{"formula": "the gas-phase dissociation Hf(OMe)4(NCMe)⁺ → Hf(OMe)3(NCMe)⁺ + OCH3", "case": "NCMe: acetonitrile", "xc": "ωB97M-V//ωB97X-D3(BJ)", "remark": "not checked against measurements", "reaction energy for dissociation at 0 K [eV]": 0.94}
{"formula": "the gas-phase dissociation norbornadiene⁺ → C7H7 (SMILES C1=CC2C=C[C]1C2) + H⁺", "case": "parent molecule: bicyclo[2.2.1]hepta-2,5-diene", "xc": "ωB97M-V//ωB97X-D3(BJ)", "remark": "not checked against measurements", "reaction energy for dissociation at 0 K [eV]": 9.97}
{"formula": "gas-phase dissociation ZnH(tBu)⁺ → Zn(tBu)⁺ + H", "xc": "ωB97M-V//ωB97X-D3(BJ)", "remark": "not checked against measurements", "reaction energy for dissociation at 0 K [eV]": 1.84}
{"formula": "gas-phase reaction WO2I⁻ → WOI + O⁻", "xc": "ωB97M-V//ωB97X-D3(BJ)", "remark": "not checked against measurements; spin-contaminated", "reaction energy for dissociation at 0 K [eV]": 8.15}
{"formula": "ZrCl3⁺ formation via neutral loss of NC4H8 from ZrCl3(NC4H8)⁺ in the gas phase", "case": "ligand: pyrrolidino", "xc": "ωB97M-V//ωB97X-D3(BJ)", "remark": "not checked against measurements", "reaction energy for dissociation at 0 K [eV]": 3.44}
{"formula": "the gas-phase dissociation ZrO2⁺ → ZrO + O⁺", "xc": "ωB97M-V//ωB97X-D3(BJ)", "remark": "not checked against measurements; a ground state's spin is unsure; spin-contaminated", "reaction energy for dissociation at 0 K [eV]": 11.20}
{"formula": "gas-phase dissociation Co(MeCp)(CO)⁺ → Co(CO) + MeCp⁺", "xc": "ωB97M-V//ωB97X-D3(BJ)", "remark": "not checked against measurements; a ground state's spin is unsure; spin-contaminated", "reaction energy for dissociation at 0 K [eV]": 4.68}
{"formula": "gas-phase dissociation TaF4(NHtBu)⁺ → TaF3(NHtBu) + F⁺", "xc": "ωB97M-V//ωB97X-D3(BJ)", "remark": "not checked against measurements; the ion is at best metastable", "reaction energy for dissociation at 0 K [eV]": 14.46}
{"formula": "cleavage of free SrF2⁺ into SrF and F with the charge retained on the F fragment", "xc": "ωB97M-V//ωB97X-D3(BJ)", "remark": "not checked against measurements", "reaction energy for dissociation at 0 K [eV]": 12.99}
{"formula": "the gas-phase dissociation Ga(EtCp)Me2⁻ → GaMe2⁻ + EtCp", "xc": "ωB97M-V//ωB97X-D3(BJ)", "remark": "not checked against measurements", "reaction energy for dissociation at 0 K [eV]": 2.03}
{"formula": "gas-phase dissociation Ta(OMe)2⁻ → Ta(OMe)⁻ + OCH3", "xc": "ωB97M-V//ωB97X-D3(BJ)", "remark": "not checked against measurements; a ground state's spin is unsure", "reaction energy for dissociation at 0 K [eV]": 5.43}
{"formula": "the gas-phase dissociation ScCl2(OMe)⁻ → ScCl(OMe) + Cl⁻", "xc": "ωB97M-V//ωB97X-D3(BJ)", "remark": "not checked against measurements", "reaction energy for dissociation at 0 K [eV]": 2.88}
{"formula": "gas-phase dissociation GeMe2Br⁺ → GeMe2 + Br⁺", "xc": "ωB97M-V//ωB97X-D3(BJ)", "remark": "not checked against measurements; a structure keeps a stray imaginary mode", "reaction energy for dissociation at 0 K [eV]": 7.31}
{"formula": "the gas-phase dissociation Cu(nacnac)(CO)⁺ → Cu(nacnac) + CO⁺", "case": "nacnac: N,N'-dimethyl-2,4-pentanediiminato", "xc": "ωB97M-V//ωB97X-D3(BJ)", "remark": "not checked against measurements", "reaction energy for dissociation at 0 K [eV]": 8.84}
{"formula": "gas-phase dissociation Sn(NEtMe)3⁺ → Sn(NEtMe)2⁺ + NEtMe", "xc": "ωB97M-V//ωB97X-D3(BJ)", "remark": "not checked against measurements; the ion is at best metastable", "reaction energy for dissociation at 0 K [eV]": 1.69}
{"formula": "the gas-phase dissociation SiCl(NMe2)2⁺ → SiCl(NMe2)⁺ + NMe2", "xc": "ωB97M-V//ωB97X-D3(BJ)", "remark": "not checked against measurements", "reaction energy for dissociation at 0 K [eV]": 4.76}
{"formula": "the gas-phase dissociation ZrCl2(OH)⁻ → ZrCl2⁻ + OH", "xc": "ωB97M-V//ωB97X-D3(BJ)", "remark": "not checked against measurements", "reaction energy for dissociation at 0 K [eV]": 5.15}
{"formula": "gas-phase reaction IrO2H⁻ → Ir(O)H + O⁻", "xc": "ωB97M-V//ωB97X-D3(BJ)", "remark": "not checked against measurements; unsure, as CCSD(T) disagrees", "reaction energy for dissociation at 0 K [eV]": 6.21}
{"formula": "gas-phase dissociation Si(CH2SiMe3)(OMe)3⁺ (in loosely held pieces) → Si(CH2SiMe3)(OMe)2 + OCH3⁺ (rearranged)", "xc": "ωB97M-V//ωB97X-D3(BJ)", "remark": "not checked against measurements", "reaction energy for dissociation at 0 K [eV]": 4.17}
{"formula": "gas-phase reaction TiCl4(AsH3)⁻ → TiCl3(AsH3) + Cl⁻", "xc": "ωB97M-V//ωB97X-D3(BJ)", "remark": "not checked against measurements; far from the other functionals", "reaction energy for dissociation at 0 K [eV]": 2.61}
{"formula": "the gas-phase dissociation FeI⁻ → Fe + I⁻", "xc": "ωB97M-V//ωB97X-D3(BJ)", "remark": "not checked against measurements", "reaction energy for dissociation at 0 K [eV]": 0.92}
{"formula": "gas-phase dissociation GeCl3(OtBu)⁻ → GeCl3⁻ + OtBu", "xc": "ωB97M-V//ωB97X-D3(BJ)", "remark": "not checked against measurements", "reaction energy for dissociation at 0 K [eV]": 1.38}
{"formula": "the gas-phase dissociation HfCl4(OMe2)⁻ → HfCl3(OMe2) + Cl⁻", "xc": "ωB97M-V//ωB97X-D3(BJ)", "remark": "not checked against measurements", "reaction energy for dissociation at 0 K [eV]": 2.30}
{"formula": "the gas-phase dissociation SnF3I⁺ → SnF3⁺ + I", "xc": "ωB97M-V//ωB97X-D3(BJ)", "remark": "not checked against measurements", "reaction energy for dissociation at 0 K [eV]": 1.95}